crystal, space group, method, bulk-to-shear modulus ratio, longitudinal acoustic velocity [km s⁻¹], v_t [km s⁻¹], mean acoustic wave velocity [km s⁻¹], Debye temperature θ_D [K], theoretical minimum κ_L [W m-1 K-1]
ScRuAl, I4mm, r2SCAN meta-GGA, 1.71, 6.42, 3.68, 4.09, 480, 1.2